Computed values

| formula | symmetry | case | method | remark | result |
|---|---|---|---|---|---|
| 4H-silicon carbide | P6₃mc, No. 186 | argon interstitial | DD-RSH-CAM | the carriers may be the host's own; a lower state may be missing; a charge may not be stable; this method missed its lab check | (+1/+2) thermodynamic transition level above the valence band edge 1.53 eV; (+1/+2) thermodynamic transition level below the conduction band edge 1.81 eV; (0/+1) thermodynamic transition level above the valence band edge 1.72 eV; (0/+1) thermodynamic transition level below the conduction band edge 1.61 eV |
| initially bare TiN(100), after adsorbing 2.8 H per nm² | - | 0.71 nm² cell | r²SCAN+rVV10 | - | back-bond scission count per cell 0.0 |